First-principles data

We ran r2SCAN on monoclinic Ir3Al4 (C2/m) and found that its a is 7.297 Å, its unit-cell edge length b is 4.213 Å, its length of lattice vector c is 7.173 Å, its density is 10.96 g/cm^3, its average nearest-neighbor distance is 2.515 Å and its average bond length from Ir to its 11 closest atoms is 2.682 Å. When Sb substituting for S in InS (Pnnm) (1 in 16) is calculated with r2SCAN, the a is 4.927 Å, the unit-cell edge length b is 10.55 Å, the length of lattice vector c is 3.996 Å, the mean dopant–neighbour distance over the 3 closest atoms is 2.803 Å and the relative change in volume per atom is 4.525 %. When Rb replacing Ba in monoclinic Ba2LaTaO6 (C2/m) (25% Rb) is calculated with r2SCAN, the a is 10.62 Å, the unit-cell edge length b is 6.085 Å, the length of lattice vector c is 6.169 Å, the mean dopant–neighbour distance over the 5 closest atoms is 2.940 Å and the relative change in volume per atom is 0.919 %. We ran r2SCAN on Sc3HfPd4 (R-3m) and found that its a is 4.663 Å and its length of lattice vector c is 23.01 Å. When Ta replacing Mo in hexagonal Mg2Mo3O8 (P63mc) (1 in 6) is calculated with PBEsol (remark: doubtful: this method may have relaxed the cell to another structure than the given one), the a is 5.804 Å, the length of lattice vector c is 10.28 Å, the mean dopant–neighbour distance over the 6 closest atoms is 2.028 Å and the relative change in volume per atom is 0.740 %. When Co replacing Al in orthorhombic K2H2AlOF5 (Cmcm) (1 in 4) is calculated with HSE06, the a is 9.633 Å, the unit-cell edge length b is 8.069 Å, the length of lattice vector c is 7.603 Å, the mean dopant–neighbour distance over the 6 closest atoms is 1.918 Å and the relative change in volume per atom is 1.511 %. We ran r²SCAN+rVV10 on orthorhombic Ni2BiS (Pmma) and found that its a is 5.408 Å, its unit-cell edge length b is 3.953 Å, its length of lattice vector c is 6.569 Å, its density is 8.476 g/cm^3, its average nearest-neighbor distance is 2.283 Å and its mean spacing of neighbouring layers is 6.569 Å. When tetragonal ScAuAg (I4mm) is calculated with r2SCAN, the a is 3.538 Å, the length of lattice vector c is 8.815 Å, the density is 10.53 g/cm^3, the average nearest-neighbor distance is 2.871 Å and the minimum distance between any two atoms is 2.860 Å. We ran r2SCAN on tetragonal Zr4Zn3Al (P4/mmm) and found that its a is 3.124 Å, its length of lattice vector c is 15.21 Å, its density is 6.579 g/cm^3, its average nearest-neighbor distance is 2.903 Å and its minimum distance between any two atoms is 2.884 Å. We ran r2SCAN on Al replacing In (site 3 of 4) in trigonal In2GaPAs2 (P3m1) (1 in 12) and found that its a is 4.146 Å, its length of lattice vector c is 20.40 Å, its mean dopant–neighbour distance over the 4 closest atoms is 2.407 Å and its relative change in volume per atom is -1.309 %. When tetragonal Hf3Mn2Ir (P4/mmm) is calculated with PBEsol, the a is 3.154 Å, the length of lattice vector c is 9.508 Å, the density is 14.70 g/cm^3, the average nearest-neighbor distance is 2.708 Å and the minimum distance between any two atoms is 2.679 Å. Experiment gives BaCd (Pm-3m) a = 4.215 Å (bcc). When BaCd (Pm-3m) is calculated with r2SCAN, the a is 4.230 Å, the density is 5.477 g/cm^3, the average nearest-neighbor distance is 3.664 Å and the minimum distance between any two atoms is 3.664 Å. We ran r2SCAN on As replacing Si in hexagonal Zr5Sn3Si (P63/mcm) (1 in 4) and found that its a is 8.675 Å, its length of lattice vector c is 5.895 Å, its mean dopant–neighbour distance over the 8 closest atoms is 2.782 Å and its relative change in volume per atom is 0.300 %. When tetragonal TiNbCo5Al (P4/mmm) is calculated with r2SCAN, the a is 3.815 Å and the length of lattice vector c is 6.567 Å. We ran PBEsol on trigonal Hg4S3Se (P3m1) and found that its a is 4.199 Å and its length of lattice vector c is 27.46 Å. We ran r2SCAN on Bi replacing Ni in wolframite NiWO4 (1 in 4) (remark: not the ground state) and found that its a is 4.770 Å, its unit-cell edge length b is 5.728 Å, its length of lattice vector c is 5.033 Å, its mean dopant–neighbour distance over the 6 closest atoms is 2.282 Å and its relative change in volume per atom is 8.049 %.